Simulation summary

1. monoclinic MnPd6Au2 (C2/m, no. 12): r²SCAN elastic stiffness C44 77.2 GPa, elastic stiffness C55 46.5 GPa, elastic stiffness C66 77.5 GPa, elastic stiffness C15 21.4 GPa, elastic stiffness C25 -2.1 GPa, elastic stiffness C35 -26.6 GPa
2. Heusler YPd2Pb (Fm-3m, no. 225): r²SCAN elastic stiffness C11 129 GPa, elastic stiffness C12 94.2 GPa, elastic stiffness C44 29.3 GPa
3. Sr2Pd3In (R-3m): r²SCAN elastic stiffness C11 118 GPa, elastic stiffness C12 41.6 GPa, elastic stiffness C13 56.0 GPa, elastic stiffness C33 144 GPa, elastic stiffness C44 19.5 GPa, elastic stiffness C14 6.4 GPa
4. Sc4Pd2AuGa (R-3m): r²SCAN elastic stiffness C11 167 GPa, elastic stiffness C12 88.8 GPa, elastic stiffness C13 77.3 GPa, elastic stiffness C33 167 GPa, elastic stiffness C44 36.8 GPa, elastic stiffness C14 -11.5 GPa